Simulation summary

HISS predicts that Ba₄SnPbBi₅ (Pm, no. 6) has an atomic volume of 38 Å³ per atom. TM gives the (100) surface of Sr8Ag (I4/mmm) (6.8 Å film) a WF of 2.7 eV. PBEsol gives arsenopyrite-type RhSb₂ a formation energy from the elements of -0.5 eV/atom. r2SCAN predicts that TaAl (P63/mmc) has an atomic volume of 17 Å³ per atom. PET-OMAD-S (machine-learned potential) predicts that MgYScAl (F-43m, no. 216) has a longitudinal wave speed c_L in a polycrystal of 5.396 km s⁻¹, a speed of sound (shear waves, polycrystal) of 3.131 km s⁻¹ and a Debye temperature from elastic constants of 367.8 K. PBEsol gives Sn₄BiAsP (P2₁/m, no. 11) a DOS within ~0.4 eV of E_F of 0.411 states/eV per atom and a mixing energy relative to Sn₄BiP₂ and Sn₄BiAs₂ in the R-3m structure of 1.922 meV per atom. HSE06 gives the Hᵢ[0] defect in GeSiC (P1, no. 1) (48-atom cell, from the pure elements) (remark: doubtful: it includes the strain energy of another functional's geometry) an energy of formation of 0.2 eV. HSE12s predicts that the Mo_Ti[0] defect (next to 11 Mo and 3 Ti) in Ti₃Mo₁₃ (Amm2, no. 38) (32-atom cell) has a DOS within ~0.4 eV of E_F of 0.504 states/eV per atom. HSE06 gives InZnVF₆ (P312, no. 149) a net spin moment of 0.2 μB/atom. HSE06 predicts that the (11-20) surface of MoRhCo₂ (P3m1, no. 156) (5.3 Å film) has a computed VBM–CBM gap of 0.0 eV. WC predicts that Bi₄Se₄I₃Cl (Pm, no. 6) has a hole effective mass (harmonic mean over directions) of 1.046 m_0. r2SCAN predicts that the Vac_Ba[0] defect in BaIr (R-3m, no. 166) (28-atom cell) (remark: doubtful) has a DOS within ~0.4 eV of E_F of 0.754 states/eV per atom and a net μ_spin per cell of 11.98 μ_B. LDA predicts that Ge substituting for Ga in Zn2GaNO2 (Cmc21) (1 in 6) (remark: doubtful: it includes the strain energy of another functional's geometry) has a substitution energy of 1.2 eV. LDA gives Sc₄Ir₃Ag (P4/mmm, no. 123) (remark: doubtful) a DOS within ~0.4 eV of E_F of 0.506 states/eV per atom. r2SCAN predicts that a neutral C interstitial in Ti5Si3 (I4/mcm) (32-atom cell) has a DOS within ~0.4 eV of E_F of 0.896 states/eV per atom. optB88-vdW gives a neutral C vacancy in CSi7 (P-4m2) (32-atom cell, C-rich) (remark: doubtful: it includes the strain energy of another functional's geometry) an energy of formation of 0.8 eV. MS-PBEl predicts that Ti6SiC2 (P-6) has an atomic volume of 13 Å³ per atom. r2SCAN gives InCrGaF₆ (C2, no. 5) a computed maximum gap around the Fermi energy of 1.611 eV and a computed gap between the highest occupied and lowest unoccupied levels of 1.611 eV. LDA gives the Au_Zn defect (next to 6 Cu, 2 Pd and 4 Zn) in PdCu₅Zn₆ (C2/m, no. 12) (1 in 18) a DOS within ~0.4 eV of E_F of 0.270 states/eV per atom. r2SCAN gives Pt₂Ni₃Cu₂Al₇ (Amm2, no. 38) a DOS within ~0.4 eV of E_F of 0.255 states/eV per atom. PBEsol predicts that the (11-20) surface of CoCu₂ (P-6m2, no. 187) (3.7 Å film) has a WF of 4.6 eV. HSE06 predicts that the (010) surface of Pb2SeTe (C2/m) (17.8 Å film) has an EA of 3.7 eV. PET-OMat-S (machine-learned potential) gives CrSi2 (Fddd) a formation energy from the elements of -0.3 eV/atom. Measurements on CrSi2 (P6222) find a formation enthalpy of -23.1 kcal/mol (298 K). HSE06 predicts that the (10-10) surface of SrAu₂In (P6₃/mmc, no. 194) (4.1 Å film) has a DOS within ~0.2 eV of E_F of 0.425 states/eV per atom.